Calculated properties

- Cu2NiAl(1 1 0) surface in P4/mmm, tetragonal, spin-unpolarized: DFT (r2SCAN) WF 4.60 eV
- Pt3In3Ge4(3 2 1) surface in Im-3m, cubic: DFT (r2SCAN) WF 4.27 eV
- A15 Zr3Au(3 1 0) surface: DFT (r2SCAN) WF 3.61 eV
- TaAlSi in Fdd2, (010) surface: DFT (r2SCAN) WF 3.90 eV
- B20 CoSi(2 1 0) surface, spin-unpolarized: DFT (r2SCAN) WF 4.89 eV [lab value: CoSi (P213): work function 4.87 eV (polycrystal)]
- Sc2ZrTaOs4(1 1 2) surface in P4/mmm, tetragonal: DFT (r2SCAN) WF 4.37 eV
- LaCuSb2 in P4/nmm, (102) surface: r2SCAN+rVV10 WF 3.86 eV
- Zr5Si3C(10-10) surface in P63/mcm, hexagonal: DFT (r2SCAN) WF 4.36 eV